Computed values

Formula	Symmetry	Theory	Band gap pressure coefficient [meV/GPa]	Calculated band-gap deformation potential dE_g/d ln V [eV]	Calculated derivative of the smallest direct gap with respect to ln V [eV]	K [GPa]
trigonal RbAu3S2	P-3m1	r2SCAN+rVV10	-169	3.31	4.21	19.7
Zn2VN3	Cmc21	r²SCAN	-1.5	0.26	0.31	171